Crystal  System  Method  Result
[Sn(H2PO4)(H2O)4]+ in aqueous media  roughly square pyramidal, singlet, ligand bound by 1 phosphoryl O, protonated at phosphoryl O ×2; ligand, in any protonation state: phosphate  ωB97M-V/SMD//B3LYP-D4 with no outer waters  intrinsic atomic orbital charge on Sn 1.20 e; intrinsic atomic orbital charge on the H2PO4 ligand -0.61 e; mean intrinsic atomic orbital charge per water ligand 0.10 e; intrinsic atomic orbital charge on the most positive H 0.442 e
[Sn(C2H3N3)(OH)(H2O)2]+ in aqueous media  distorted seesaw, singlet, ligand bound by 1 ring N, protonated at ring N; ligand, in any protonation state: 1,2,4-triazole  ωB97M-V/SMD//B3LYP-D4 with no outer waters  intrinsic atomic orbital charge on Sn 1.11 e; intrinsic atomic orbital charge on the 1,2,4-triazole ligand 0.31 e; intrinsic atomic orbital charge on the hydroxide ligand -0.61 e; mean intrinsic atomic orbital charge per water ligand 0.10 e; intrinsic atomic orbital charge on the most positive H 0.430 e
aqueous [SnF2(OH)3(H2O)]⁻  octahedral, singlet  ωB97M-V/SMD//B3LYP-D4 with no outer waters  intrinsic atomic orbital charge on Sn 2.01 e; mean intrinsic atomic orbital charge per F ligand -0.71 e; mean intrinsic atomic orbital charge per hydroxide ligand -0.59 e; intrinsic atomic orbital charge on the water ligand 0.16 e; intrinsic atomic orbital charge on the most positive H 0.436 e